Computed values

- Bi2ScU3Te3 (P63/mcm): r2SCAN+rVV10 site magnetic moment (max.) 2.85 μB, spontaneous magnetization 0.44 T, Fermi-level spin polarization magnitude 80 %, energy by which FM order is favored over the best competing order 8 meV per magnetic atom
- CuNiF₇ (P1̄): PBE site magnetic moment (max.) 0.87 μB, spontaneous magnetization 0.00 T, Fermi-level spin polarization magnitude 0.0 %, energy by which FM order is favored over the best competing order -3 meV per magnetic atom
- NaMnSi₂O₆ (C2/c): r²SCAN site magnetic moment (max.) 3.27 μB, spontaneous magnetization 0.44 T, energy by which FM order is favored over the best competing order 1 meV per magnetic atom
- GdOBr (Pmmn): PBE site magnetic moment (max.) 6.78 μB, spontaneous magnetization 0.00 T, energy by which FM order is favored over the best competing order -8 meV per magnetic atom
- ZnCoTe2O6 (P21): r2SCAN+U site magnetic moment (max.) 2.55 μB, spontaneous magnetization 0.00 T, energy by which FM order is favored over the best competing order -5.4 meV per magnetic atom
- Mg₂MnO₃ (Cmc2₁): r2SCAN+U site magnetic moment (max.) 4.05 μB, spontaneous magnetization 0.00 T, energy by which FM order is favored over the best competing order -34 meV per magnetic atom
- K₂RuOsO₆ (Fm3̄m): r²SCAN site magnetic moment (max.) 0.96 μB, spontaneous magnetization 0.00 T, Fermi-level spin polarization magnitude 100 %
- KGdTe₂ (R3̄m): PBE site magnetic moment (max.) 6.92 μB, spontaneous magnetization 0.00 T, energy by which FM order is favored over the best competing order -5 meV per magnetic atom